First-principles data

Compound, Symmetry, Case, Theory, Remark, Result
ZrS2I2, C2/m, "sheet, 2 layers", HSE06+D3, -, theoretical energy gap 2.33 eV
intermetallic Pd₅Sn₇, I4mm, -, HLE17, -, D(E) averaged from about 0.4 eV below to about 0.4 eV above EF 0.378 states/eV per atom
NbSi4C5, I-4m2, "neutral Si-on-Nb antisite, 50-atom cell, from the pure elements", PET-OMAD-S (machine-learned potential), "doubtful: the cells may differ in a second way, such as a distortion that only some of them made, so their differences needn't come from the stated change", E_form -0.89 eV
Pd8Te, I4/mmm, "(110) surface, 11.7 Å film", PBEsol, -, work function φ 5.07 eV
intermetallic WPt₂Ni₂, C2/m, -, r²SCAN, -, D(E) averaged from about 0.2 eV below to about 0.2 eV above EF 0.734 states/eV per atom
intermetallic NiAg₂Cu₄(11-20) surface, R3m, 5.3 Å slab, r2SCAN+rVV10, doubtful: it includes the strain energy of another functional's geometry, specific surface energy 1.66 J/m²
ordered InP₀.₅As₀.₅, P4/mmm, -, r²SCAN, -, D(E) averaged from about 0.2 eV below to about 0.2 eV above EF 0.513 states/eV per atom; mean magnitude of the group velocity on the Fermi surface 6.580 10⁵ m/s
barium silver bismuth arsenide (Ba₂Ag₄BiAs₃), P-4m2, "neutral Ag-site vacancy (V(Ag)) (site 1 of 3), pure-element reservoirs, 30-atom supercell", HSE06, doubtful: it includes the strain energy of another functional's geometry, E_form 1.00 eV
intermetallic HfPd₁₄Ag, P4/mmm, "neutral Pd-site vacancy (V(Pd)) (site 3 of 5), pure-element reservoirs, 32-atom supercell", optB86b-vdW, doubtful: it includes the strain energy of another functional's geometry, E_form 1.64 eV
hafnium nickel germanide (HfNiGe₂), P4/nmm, "(100) surface plane, 5.7 Å slab", r²SCAN, -, specific surface energy 1.81 J/m²
ordered ZrTe₀.₂₅S₀.₂₅Se₁.₅, Pm, -, HSE06+D3(BJ), doubtful: it includes the strain energy of another functional's geometry, "E_mix (ref. Zr₂SSe₃ and Zr₂TeSe₃, both Pmn21) 0.998 meV atom⁻¹"
intermetallic VZn₃Pt₅, Imm2, -, HISS, doubtful: it relaxed to a cell whose proportions differ from the given one's by over 8%, mean atomic volume 14.5 A^3/atom
HfVF6, Fm-3m, "Nb substituting for V, 1 in 4", r2SCAN+rVV10, -, substitutional energy 2.74 eV
lanthanum silver silicide (La₂AgSi₃), P-6m2, "(11-20) surface plane, 8.4 Å slab", MVS, -, theoretical energy gap 0.00 eV
Ga₄SnSb₂Se, I-42m, "As on the Sb site (As(Sb)), 1 of 10 replaced", PET-OMat-S+D3(BJ) (machine-learned potential), -, substitutional energy -0.36 eV
intermetallic PtAu₄Ag(010) surface, Cmc2₁, 22.1 Å slab, r²SCAN, "doubtful: the cells may differ in a second way, such as a distortion that only some of them made, so their differences needn't come from the stated change", specific surface energy 1.12 J/m²
intermetallic Y₃Al(111) surface, Pm-3m, 5.4 Å slab, r2SCAN+rVV10, doubtful, D(E) averaged from about 0.2 eV below to about 0.2 eV above EF 1.464 states/eV per atom
calcium magnesium oxide (Ca₃MgO₁₂), C2, -, HSE06, -, theoretical energy gap 5.11 eV
BaEu2NiO5, Immm, "(100) surface, 5.7 Å film", r²SCAN, -, net magnetization 1.56 μ_B/atom
intermetallic V₂Ga, -, "thin film exposing the (110) face, thickness ≈ 11 Å, Al substituted for the outermost Ga", PBEsol, -, theoretical energy gap 0.00 eV
intermetallic Ca₄Cu, Cc, "Li on the Cu site (Li(Cu)), 1 of 6 replaced", r2SCAN+rVV10, -, substitutional energy -0.01 eV
LuPo, Fm-3m, -, r2SCAN-L, -, D(E) averaged from about 0.2 eV below to about 0.2 eV above EF 0.687 states/eV per atom; mean magnitude of the group velocity on the Fermi surface 6.771 10⁵ m/s
ThCr2Si2-type BaRu₂As₂, -, "neutral Ru-site vacancy (V(Ru)), supercell of 25 atoms", r²SCAN, -, D(E) averaged from about 0.4 eV below to about 0.4 eV above EF 0.436 states/eV per atom
intermetallic MnFe₂Pt₂Ni, P2/m, "Ag on the Pt site (Ag(Pt)), 1 of 16 replaced", PET-OMat-S (machine-learned potential), doubtful: it relaxed to a cell whose proportions differ from the given one's by over 8%, substitutional energy 1.29 eV